## hydrolytic cleavage of the silicon–oxygen bond of the SiO2 model compound Si(OH)F2-OSiH3 by H2O in an aqueous medium, associative pathway in pure water, 3 extra explicit H2O
ωB97M-V/SMD//B3LYP-D4 results
remark: this method missed its lab check; in ωB97M-V/SMD it lies below a neighboring minimum, so is no barrier from that side
Gibbs energy of the second transition state relative to the separated reactants (H transfer, 25 °C): 26.8 kJ/mol

## aqueous Si–N cleavage of the Si(OH)3-NHSiH3 cluster model of SiN_x with water as the reactant and NH3 as the promoter, 1 M etchant, 3 more waters treated explicitly, associative channel
ωB97M-V/C-PCM//B3LYP-D4 results
remark: this method missed its lab check; in ωB97M-V/SMD it lies below a neighboring minimum, so is no barrier from that side
Gibbs energy of the second transition state relative to the separated reactants (H transfer, 25 °C): 56.3 kJ/mol
Gibbs energy of the fourth transition state relative to the separated reactants (Si-N breaks, 25 °C): 35.4 kJ/mol

## breaking of the silicon-silicon bond in SiH2(OH)-SiF3 (a molecular model of silicon) by liquid water, associative pathway in pure water, 3 extra explicit H2O
DLPNO-CCSD(T)/CBS//B3LYP-D4 plus ωB97M-V/SMD solvation results
remark: this method missed its lab check; in ωB97M-V/SMD it lies below a neighboring minimum, so is no barrier from that side
Gibbs energy of the second transition state relative to the separated reactants (H transfer, 25 °C): 56.2 kJ/mol
Gibbs energy of the third transition state relative to the separated reactants (Si-Si breaks, 25 °C): 68.4 kJ/mol
Gibbs energy of the fourth transition state relative to the separated reactants (2 H transfers, 25 °C): 44.2 kJ/mol

## H2PO4⁻-assisted reaction SiF3-OSi(OH)3 + H2O (aq, Si-O cleavage, SiO2 cluster model), 1 M etchant, 3 more waters treated explicitly, associative channel
PBE0-D3(BJ)/SMD//B3LYP-D4 results
remark: this method missed its lab check; in ωB97M-V/SMD it lies below a neighboring minimum, so is no barrier from that side
Gibbs energy of the second transition state relative to the separated reactants (H transfer, 25 °C): -16.5 kJ/mol
Gibbs energy of the third transition state relative to the separated reactants (H transfer, 25 °C): 12.6 kJ/mol

## Ge–H cleavage of Ge(GeH3)2(OH)-H by OH⁻ (germanium cluster model, aqueous), 1 M etchant, 3 more waters treated explicitly, associative channel
LC-ωPBE-D3(BJ)/SMD//B3LYP-D4 results
remark: this method missed its lab check; no saddle was found, so a constrained structure stands in for it
Gibbs energy of the second transition state relative to the separated reactants (Ge-H breaks, 25 °C): 107.9 kJ/mol

## NH3-mediated Ge–Si bond hydrolysis in Ge(SiH3)(OH)2–SiH3 (SiGe cluster model) in water, 1 M etchant, 3 more waters treated explicitly, associative channel
r2SCAN-D4/SMD//B3LYP-D4 results
remark: this method missed its lab check; the vibrations don't confirm a saddle
Gibbs energy of the second transition state relative to the separated reactants (Ge-Si breaks, 25 °C): 100.9 kJ/mol

## Si–N scission reaction between F⁻ and a water-solvated silicon nitride cluster (Si(NH2)3-NHSi(OH)3), 1 M etchant, 3 more waters treated explicitly, associative channel
r2SCAN-D4/SMD//B3LYP-D4 results
remark: this method missed its lab check; in ωB97M-V/SMD it lies below a neighboring minimum, so is no barrier from that side
Gibbs energy of the second transition state relative to the separated reactants (H transfer, 25 °C): 24.7 kJ/mol
Gibbs energy of the fourth transition state relative to the separated reactants (H transfer, 25 °C): 16.0 kJ/mol

## the aqueous cleavage of the Si-O bond of Si(OH)2F-OH by H3PO4, 3 further explicit waters, etchant at 1 mol/L, associative path
r2SCAN-D4/SMD//B3LYP-D4 results
remark: this method missed its lab check; in ωB97M-V/SMD it lies below a neighboring minimum, so is no barrier from that side
Gibbs energy of the second transition state relative to the separated reactants (H transfer, 25 °C): 18.7 kJ/mol

## the aqueous cleavage of the B-O bond of BF2-OSi(OH)3 (a cluster model of borosilicate glass) by HF, 3 further explicit waters, etchant at 1 mol/L, associative path
ωB97M-V/C-PCM//B3LYP-D4 results
remark: this method missed its lab check; no saddle was found, so a constrained structure stands in for it
Gibbs energy of the second transition state relative to the separated reactants (B-O breaks and H transfer, 25 °C): 43.2 kJ/mol

## reaction Si(OSiH3)2F-OSiH3 + HF + H3PO4 (aq, Si-O cleavage, SiO2 cluster model), with 3 extra water molecules treated explicitly, 1 mol L⁻¹ preassembled etchant, via an associative pathway
PBE0-D3(BJ)/SMD//B3LYP-D4 results
remark: this method missed its lab check; in ωB97M-V/SMD it lies below a neighboring minimum, so is no barrier from that side
Gibbs energy of the second transition state relative to the separated reactants (H transfer, 25 °C): 47.4 kJ/mol

## the aqueous cleavage of the Si-Si bond of SiH2(SiH3)-SiH3 (a cluster model of silicon) by HO2⁻ (keeping its O-O bond), 3 further explicit waters, etchant at 1 mol/L, associative path
ωB97M-V/C-PCM//B3LYP-D4 results
remark: this method missed its lab check; no saddle was found, so a constrained structure stands in for it
Gibbs energy of the second transition state relative to the separated reactants (Si-Si breaks, 25 °C): 54.1 kJ/mol

## aqueous cleavage of the Si-O bond of Si(OH)3-OAs(OH)2 (a cluster model of arsenic-doped oxide) by water, associative pathway in pure water, 3 extra explicit H2O
ωB97M-V/C-PCM//B3LYP-D4 results
remark: this method missed its lab check; in ωB97M-V/SMD it lies below a neighboring minimum, so is no barrier from that side
Gibbs energy of the second transition state relative to the separated reactants (H transfer, 25 °C): 71.8 kJ/mol

## oxidation of the Ge–Ge bond in the germanium cluster model GeH(OH)2–GeH3 by HO2⁻ in aqueous solution, reactants plus 3 explicit H2O, etchant conc. 1 M, multistep oxidative route
ωB97M-V/C-PCM//B3LYP-D4 results
remark: this method missed its lab check; probably too high, as this functional overestimates saddles with a long O-O bond
Gibbs energy of the second transition state relative to the separated reactants (Ge-O forms, Ge-Ge breaks, O-O breaks and H transfer, 25 °C): 67.9 kJ/mol

## aqueous reaction of HCl with Zr(OH)3-NHZr(OH)3 (a model cluster for the oxidised surface of zirconium nitride) that breaks the Zr–N bond, pathway with the new ligand coordinating to the metal first, 3 additional explicit waters, preformed etchant complex at 1 mol/L
LC-ωPBE-D3(BJ)/SMD//B3LYP-D4 results
remark: this method missed its lab check; no saddle was found, so a constrained structure stands in for it; includes the metal's uptake of water; the metal may hold too few waters; forms with a further bridge, which can be much lower, were left out
Gibbs energy of the second transition state relative to the separated reactants (Zr-N breaks, 25 °C): -120.0 kJ/mol

## aqueous acid attack by H3O⁺ on cluster-modeled GaP (Ga(OH)2(H2O)-PH2) with hydrolytic Ga-P bond rupture, microsolvated by 4 additional H2O, c(etchant) = 1 mol/L, bond hydrolysis
r2SCAN-D4/SMD//B3LYP-D4 results
remark: this method missed its lab check; in ωB97M-V/SMD it lies below a neighboring minimum, so is no barrier from that side; includes the metal's uptake of water; the metal may hold too few waters
Gibbs energy of the second transition state relative to the separated reactants (Ga-P breaks, 25 °C): -10.7 kJ/mol

## aqueous Si(OH)3-F + H2O reaction (Si–F cleavage assisted by H3PO4), 1 M etchant, 3 more waters treated explicitly, associative channel
ωB97M-V/C-PCM//B3LYP-D4 results
remark: this method missed its lab check; in ωB97M-V/SMD it lies below a neighboring minimum, so is no barrier from that side
Gibbs energy of the second transition state relative to the separated reactants (H transfer, 25 °C): 61.4 kJ/mol

## the aqueous cleavage of the Si-N bond of SiF-NH at a corner of the cage Si4(NH)6, whose other corners bear H (a cluster model of silicon nitride) by H3PO4, 3 further explicit waters, etchant at 1 mol/L, associative path
ωB97M-V/C-PCM//B3LYP-D4 results
remark: this method missed its lab check; in ωB97M-V/SMD it lies below a neighboring minimum, so is no barrier from that side
Gibbs energy of the second transition state relative to the separated reactants (Si-N breaks, 25 °C): -13.0 kJ/mol

## aqueous HF/acetic acid etch step that breaks the Si-O bond of the SiO2 model cluster Si(OH)3-OSiH3, with 3 extra water molecules treated explicitly, 1 mol L⁻¹ preassembled etchant, via an associative pathway
r2SCAN-D4/SMD//B3LYP-D4 results
remark: this method missed its lab check; in ωB97M-V/SMD it lies below a neighboring minimum, so is no barrier from that side
Gibbs energy of the second transition state relative to the separated reactants (H transfer, 25 °C): 19.8 kJ/mol
Gibbs energy of the fourth transition state relative to the separated reactants (Si-O breaks, 25 °C): 39.1 kJ/mol

## Ge(OH)3-NH2 + H3O⁺ acid hydrolysis reaction (aq, Ge–N cleavage, cluster model of oxidized Ge nitride surface), 1 M etchant, 3 more waters treated explicitly, associative channel
ωB97M-V/SMD//B3LYP-D4 results
remark: this method missed its lab check; in ωB97M-V/SMD it lies below a neighboring minimum, so is no barrier from that side
Gibbs energy of the second transition state relative to the separated reactants (H transfer, 25 °C): -12.8 kJ/mol

## Si-H bond oxidation by HO2⁻ in water (Si cluster model Si(SiH3)F2-H), reactants plus 3 explicit H2O, etchant conc. 1 M, multistep oxidative route
ωB97M-V/SMD//B3LYP-D4 results
remark: this method missed its lab check; probably too high, as this functional overestimates saddles with a long O-O bond
Gibbs energy of the second transition state relative to the separated reactants (H-O forms, Si-H breaks, O-O breaks and H transfer, 25 °C): 22.7 kJ/mol

## aqueous cleavage of the Si-O bond of Si(CH2NH2)(OH)2-OSiH3 (a cluster model of a low-k film or a silane's monolayer) by HF with H3O⁺, with 3 extra water molecules treated explicitly, 1 mol L⁻¹ preassembled etchant, via an associative pathway
LC-ωPBE-D3(BJ)/SMD//B3LYP-D4 results
remark: this method missed its lab check; in ωB97M-V/SMD it lies below a neighboring minimum, so is no barrier from that side
Gibbs energy of the second transition state relative to the separated reactants (H transfer, 25 °C): -58.7 kJ/mol

## the aqueous cleavage of the Si-B bond of SiH2(OH)-BH3⁻ (a cluster model of boron-doped silicon) by HF, 3 further explicit waters, etchant at 1 mol/L, direct path with no adduct
LC-ωPBE-D3(BJ)/SMD//B3LYP-D4 results
remark: this method missed its lab check; no saddle was found, so a constrained structure stands in for it
Gibbs energy of the second transition state relative to the separated reactants (Si-F forms and Si-B breaks, 25 °C): 47.1 kJ/mol

## attack of HF on Si(OH)3-OAl(OH)2(H2O) (a cluster representing aluminum silicate) that breaks the Si–O bond in water, 1 M etchant, 3 more waters treated explicitly, associative channel
ωB97M-V/C-PCM//B3LYP-D4 results
remark: this method missed its lab check; in ωB97M-V/SMD it lies below a neighboring minimum, so is no barrier from that side; includes the metal's uptake of water; the metal may hold too few waters; forms with a further bridge, which can be much lower, were left out
Gibbs energy of the second transition state relative to the separated reactants (2 H transfers, 25 °C): 32.3 kJ/mol

## Si-Si bond-breaking attack of HF2⁻(aq) on the Si(SiH3)2(OH)-SiH3 cluster model of silicon, 1 further explicit water, etchant at 1 mol/L, associative path
ωB97M-V/SMD//B3LYP-D4 results
remark: this method missed its lab check; no saddle was found, so a constrained structure stands in for it; with so few waters the separated reactants lie too high, so the etchant seems too reactive
Gibbs energy of the second transition state relative to the separated reactants (Si-Si breaks, 25 °C): 73.9 kJ/mol

## the aqueous cleavage of the Si-C bond of Si(CH2SiH3)(OH)2-CH2SiH3 (a cluster model of SiC or SiCO) by water (helped by H2PO4⁻), 3 further explicit waters, etchant at 1 mol/L, dissociative path
r2SCAN-D4/SMD//B3LYP-D4 results
remark: this method missed its lab check; no saddle was found, so a constrained structure stands in for it
Gibbs energy of the second transition state relative to the separated reactants (Si-O forms and 3 H transfers, 25 °C): 98.4 kJ/mol

## aqueous cleavage of the Si-As bond of SiH2(OH)-AsH2 (a cluster model of arsenic-doped silicon) by OH⁻, 1 M etchant, 3 more waters treated explicitly, associative channel
PBE0-D3(BJ)/SMD//B3LYP-D4 results
remark: this method missed its lab check; in ωB97M-V/SMD it lies below a neighboring minimum, so is no barrier from that side
Gibbs energy of the second transition state relative to the separated reactants (Si-As breaks, 25 °C): 4.9 kJ/mol

## the aqueous cleavage of the Ga-O bond of Ga(OH)2(H2O)-OGa(OH)2(H2O) (a cluster model of Ga2O3) by oxalic acid, 3 further explicit waters, etchant at 1 mol/L, a path on which the metal first binds the new group
PBE0-D3(BJ)/SMD//B3LYP-D4 results
remark: this method missed its lab check; no saddle was found, so a constrained structure stands in for it; includes the metal's uptake of water; the metal may hold too few waters; forms with a further bridge, which can be much lower, were left out
Gibbs energy of the second transition state relative to the separated reactants (Ga-O forms, 25 °C): -5.3 kJ/mol

## aqueous cleavage of the Si-O bond of Si(OSi(OH)3)2F-OSi(OH)3 (a cluster model of SiO2) by HF with H3O⁺, with 3 extra water molecules treated explicitly, 1 mol L⁻¹ preassembled etchant, via an associative pathway
r2SCAN-D4/SMD//B3LYP-D4 results
remark: this method missed its lab check; in ωB97M-V/SMD it lies below a neighboring minimum, so is no barrier from that side
Gibbs energy of the second transition state relative to the separated reactants (Si-O breaks and H transfer, 25 °C): 44.7 kJ/mol

## Si–N bond cleavage in Si(CH3)(OH)2-NHSiH3 (a cluster model of SiCN) by HF2⁻ in aqueous solution, 1 M etchant, 3 more waters treated explicitly, associative channel
ωB97M-V/SMD//B3LYP-D4 results
remark: this method missed its lab check; in ωB97M-V/SMD it lies below a neighboring minimum, so is no barrier from that side
Gibbs energy of the second transition state relative to the separated reactants (Si-N breaks, 25 °C): 9.4 kJ/mol

## H2PO4⁻-assisted reaction Si(OSiH3)F2-OSiH3 + H2O (aq, Si-O cleavage, SiO2 cluster model), 1 M etchant, 3 more waters treated explicitly, associative channel
PBE0-D3(BJ)/SMD//B3LYP-D4 results
remark: this method missed its lab check; in ωB97M-V/SMD it lies below a neighboring minimum, so is no barrier from that side
Gibbs energy of the second transition state relative to the separated reactants (H transfer, 25 °C): 19.4 kJ/mol
Gibbs energy of the third transition state relative to the separated reactants (H transfer, 25 °C): 28.8 kJ/mol

## H3O⁺-promoted hydrolysis of the Si–O bond in the Zr silicate model cluster Si(OH)3-OZr(OH)3 in water, 1 M etchant, 3 more waters treated explicitly, associative channel
ωB97M-V/C-PCM//B3LYP-D4 results
remark: this method missed its lab check; in ωB97M-V/SMD it lies below a neighboring minimum, so is no barrier from that side; includes the metal's uptake of water; the metal may hold too few waters; forms with a further bridge, which can be much lower, were left out
Gibbs energy of the second transition state relative to the separated reactants (H transfer, 25 °C): -10.7 kJ/mol

## cleavage of the B–O bond by H3PO4 in water for the B(OH)2-OB(OH)2 cluster model of B2O3, 1 M etchant, 3 more waters treated explicitly, associative channel
r2SCAN-D4/SMD//B3LYP-D4 results
remark: this method missed its lab check; in ωB97M-V/SMD it lies below a neighboring minimum, so is no barrier from that side
Gibbs energy of the second transition state relative to the separated reactants (H transfer, 25 °C): 31.1 kJ/mol